Task: estimate the GGA-PBEsol result for ordered Hf0.25Zr0.75N (P-3m1, No. 164) (P-3m1 ordering, 12% unlike pairs).
Answer: ΔHf -1.93 eV/atom

Q: What does PW91 give for a two-dimensional structure of ZnGeI4 (remark: doubtful: it includes the strain energy of another functional's geometry)?
A: The ΔHf is -0.53 eV/atom.

Task: estimate the GGA-PBE result for LiPbI3 (lithium lead iodide) (Pm-3m, No. 221).
Answer: ΔHf -0.66 eV/atom

Q: What does GGA-PBEsol give for indium gallium aluminum nitride (InGa4AlN6) (R3, No. 146)?
A: The ΔHf is -0.61 eV/atom.

Task: estimate the PET-MAD-S 1.6 (machine-learned potential) result for Sn2GePb (P-4m2, No. 115).
Answer: ΔHf 0.10 eV/atom

Q: What does MACE-MPA-0 (machine-learned potential) give for TiSiO4 (titanium orthosilicate) (P2, No. 3)?
A: The ΔHf is -3.06 eV/atom.

Q: What does GGA-PBEsol give for sodium lanthanum hafnium oxide (NaLaHf2O6) (Amm2, No. 38)?
A: The ΔHf is -3.36 eV/atom.

Task: estimate the WC result for tantalum vanadium oxide (Ta3VO10) (Pm, No. 6) (remark: doubtful: it includes the strain energy of another functional's geometry).
Answer: ΔHf -2.65 eV/atom

Task: estimate the MACE-MPA-0 (machine-learned potential) result for intermetallic Co5Rh (Pmm2, No. 25).
Answer: ΔHf 0.03 eV/atom

Q: What does SCAN give for intermetallic RuRh (R-3m, No. 166)?
A: The ΔHf is 0.06 eV/atom.

Task: estimate the LDA result for InBN2 (P3m1, No. 156) (remark: doubtful: it includes the strain energy of another functional's geometry).
Answer: ΔHf -0.14 eV/atom

Task: estimate the r²SCAN result for ZnSiO3 (Pnma) (remark: doubtful: it includes the strain energy of another functional's geometry).
Answer: ΔHf -2.29 eV/atom
When ZnSiO3 (phase not stated) is measured, the formation enthalpy is -1262 kJ/mol, or -2.616 eV/atom.

Task: estimate the RPBE result for intermetallic TiTa2NbCo8 (R3m, No. 160) (remark: doubtful: it includes the strain energy of another functional's geometry).
Answer: ΔHf -0.15 eV/atom

Q: What does revPBE give for intermetallic IrCo2CuAl2 (P-4m2, No. 115) (remark: not the ground state; doubtful)?
A: The ΔHf is 0.06 eV/atom.

Task: estimate the optB88-vdW result for ordered In0.5Ga0.5Se (R3m, No. 160).
Answer: ΔHf -0.53 eV/atom

Task: estimate the PBE+U result for cesium potassium chromium oxide (CsKCr4O9) (C2/m, No. 12).
Answer: ΔHf -2.00 eV/atom

Task: estimate the GGA-PBEsol result for Hf3InN4 (Pm-3m).
Answer: ΔHf -1.24 eV/atom

Q: What does GGA-PBE give for ordered Ga0.8Al0.2Sb (R3m, No. 160)?
A: The ΔHf is -0.16 eV/atom.

Q: What does LDA give for MoNbS4 (P-6m2)?
A: The ΔHf is -1.33 eV/atom.

Q: What does LDA give for SnC (Fm-3m)?
A: The ΔHf is 1.28 eV/atom.

Q: What does PET-OMat-S (machine-learned potential) give for Al3AsSb2 (P3m1, No. 156)?
A: The ΔHf is -0.22 eV/atom.

Task: estimate the PBE+D3(BJ) result for Bi2Sb2SeTe5 (Cm, No. 8).
Answer: ΔHf -0.14 eV/atom

Task: estimate the WC result for HfZrO4 (P-4m2) (remark: doubtful: it includes the strain energy of another functional's geometry).
Answer: ΔHf -3.64 eV/atom

Q: What does GGA-PBE give for Zr3TiO6Se2 (Pm, No. 6)?
A: The ΔHf is -2.69 eV/atom.

Task: estimate the rev-vdW-DF2 result for intermetallic In2CuSn3 (P63/mmc, No. 194) (remark: doubtful: it includes the strain energy of another functional's geometry).
Answer: ΔHf 0.09 eV/atom

Q: What does GGA-PBE give for intermetallic NbMnCoAl (F-43m, No. 216) (remark: doubtful: it includes the strain energy of another functional's geometry)?
A: The ΔHf is -0.29 eV/atom.

Q: What does optB88-vdW give for tantalum vanadium nitride (TaVN2) (P-6m2, No. 187) (P-6m2 ordering, 33% unlike pairs)?
A: The ΔHf is -1.19 eV/atom.

Task: estimate the GGA-PBEsol result for stannite silver zinc tin sulfide.
Answer: ΔHf -0.39 eV/atom

Task: estimate the r2SCAN+D3(BJ) result for BaPbO3 (Imma) (remark: doubtful: it includes the strain energy of another functional's geometry).
Answer: ΔHf -1.95 eV/atom

Q: What does r²SCAN give for NaLaZr2O6 (Imm2)?
A: The ΔHf is -3.46 eV/atom.

Q: What does r2SCAN+rVV10 give for magnesium hafnium silicide (MgHfSi) (P63/mmc, No. 194) (remark: doubtful: it includes the strain energy of another functional's geometry)?
A: The ΔHf is -0.18 eV/atom.

Task: estimate the r²SCAN result for TiTaSiGe (Pmm2).
Answer: ΔHf -0.33 eV/atom